Simulation summary

| Crystal | System | Method | Remark | Result |
|---|---|---|---|---|
| HfO2 on SiO2/Si(001) | added O atom (bonded to 1 H at 0.96 Å and 1 Si at 1.64 Å with an angle of 121°; 0.3 Å into the amorphous SiO2 from the Si/SiO2 interface at the channel's upper face) at a Si dangling bond (backed by two Si and one O) with added OH (charge 0; 0.2 Å into the amorphous SiO2 from the Si/SiO2 interface at the channel's upper face) in a stack | HSE06 | one small model of the interface | intrinsic-atomic-orbital (IAO) charge of O (ground state) -0.82 e |
| gas-phase dissociative ionization e⁻ + Hacnac → CH3NHC(CH)CH3 + CH3CO⁺ + 2 e⁻ | parent molecule: 4-methylamino-3-penten-2-one | B2GP-PLYP-D3(BJ)//ωB97X-D3(BJ) | this method's mean absolute error is over its lab check's limit | thermochemical threshold energy at 0 K 11.51 eV |
| scission of surface-bound O2 to 2 surface-bound O atoms on the N/Ti termination of TiN(100) | - | r2SCAN+rVV10//rev-vdW-DF2 | the same calculation in rev-vdW-DF2 missed its lab check; no saddle was found on the path | energy of the proposed path's top above the adsorbed reactant 0.00 eV; energy of the proposed path's top relative to the gas-phase reactant -3.19 eV |
| CF2 on the fully Si–OH terminated 4H-SiC(0001) surface | coverage 1.02 per nm², reacted: CHF2 (with H from the surface, on O) | r2SCAN+rVV10 | not checked against measurements; an idealized termination; other products may be lower | reactive adsorption energy from the gas (negative if exothermic) -2.62 eV |
| (0001)-oriented α-Al2O3 with a hydroxylated surface (15.3 bridging OH sites/nm²) | band of the Al-O stretch of OH bonded to two Al (mixed with the bend of OH bonded to two Al; 2 modes per cell) at the reacting site after the step O-H* + O-MoF5* → (O)2MoF4* + HF (earlier: MoF6 binds at O-H and loses F as HF), cell area 1.4 nm² | r2SCAN+rVV10 | the product may have lower forms; less sure, as it couples to atoms that were held | share of the named motion in the band 29 % |
| AlH(CH3)2Cl* → Al(CH3)2Cl* + H* on Al/Rh-terminated RhAl(110) | - | RPBE//rev-vdW-DF2 | a bond is so stretched that an adsorbate may be little more than its pieces | activation barrier from the adsorbed reactant 0.01 eV |
| complexation reaction [As(OH)3] + H3PO4 ⇌ [As(H2PO4)(OH)2] + H2O in aqueous medium | ligand, in any protonation state: phosphate | DLPNO-CCSD(T)/CBS//B3LYP-D4 plus ωB97M-V/SMD solvation with no outer waters | not checked against measurements, and ωB97M-V/SMD's mean absolute error on binding constants is 8.1 log units | log10 of the equilibrium constant at 25 °C 0.5 |
| isolated Cs⁰–Hg⁰ atom pair | lowest-lying state found, central collision (b = 0), energy in the centre-of-mass frame | scalar-relativistic ωB97M-V | not checked against measurements | distance of closest approach (at 1 eV) 2.812 Å; distance of closest approach (at 3 eV) 2.386 Å; distance of closest approach (at 10 eV) 1.971 Å; distance of closest approach (at 30 eV) 1.636 Å; distance of closest approach (at 100 eV) 1.311 Å; distance of closest approach (at 300 eV) 1.049 Å |
| an O vacancy in amorphous In-Ga-Zn oxide (In:Ga:Zn = 3:1:1) | 168-atom sample no. 7 | r2SCAN + transition-state theory | a learned potential made the glass; not checked against measurements; corrected for the glass's own relaxation | log10 of the defect's diffusivity in cm²/s (charge +2, at 100 °C) -12.7; log10 of the defect's diffusivity in cm²/s (charge +2, at 200 °C) -10.4; log10 of the defect's diffusivity in cm²/s (charge +2, at 300 °C) -8.9; log10 of the defect's diffusivity in cm²/s (charge +2, at 400 °C) -7.9 |
| gas-phase reaction TiCp2F2 → TiCp2F + F | - | a collision-limit estimate on r2SCAN-D4//PBE0-D3(BJ) | not checked against measurements | log10 of an upper bound on the high-pressure rate constant in s⁻¹ (200 °C) -35.3; log10 of an upper bound on the high-pressure rate constant in s⁻¹ (300 °C) -26.0; log10 of an upper bound on the high-pressure rate constant in s⁻¹ (400 °C) -19.5 |
| Ru2Al3(110) (Os2Al3 structure type) with a single Cl atom adsorbed per surface supercell | simulation cell covering 155 Å² of surface | PBEsol + Boltzmann transport | the same calculation in r2SCAN missed its lab check on pure metals | diffuseness 1 - p of electron scattering (share of drift momentum lost, 0 if specular) 0.509; added resistivity times thickness per surface of a thick film (averaged over current directions) 25.19 μΩ cm nm; added resistivity times thickness per surface of a thick film (current along [1-10]) 19.33 μΩ cm nm; added resistivity times thickness per surface of a thick film (current along [001]) 31.07 μΩ cm nm; diffuse-scattering cross-section per defect 18.1 Å²; rise in resistivity times thickness over the clean surface's, scaled to one defect per nm² 8.95 μΩ cm nm |
| amorphous HfO2 on amorphous SiO2 | Hf atom (bonded to 5 O at 1.90 to 2.14 Å; 2.4 Å from the defect's centre; 0.6 Å into the amorphous HfO2 from the interface) at an O vacancy (charge +2; 2.7 Å into the amorphous HfO2 from the interface) in a stack | PBEsol ΔSCF on HSE06 geometries | atoms' shifts narrowly missed their lab check; one small model of the interface; includes a wider rearrangement of the stack; the frozen core made Hf's shifts 21% too large in test molecules | core-level Hf 4f binding-energy shift (relative to the same atom without the defect) 0.65 eV; initial-state part of the Hf 4f shift (relative to the same atom without the defect) 0.59 eV; final-state (screening) part of the Hf 4f shift (relative to the same atom without the defect) 0.06 eV |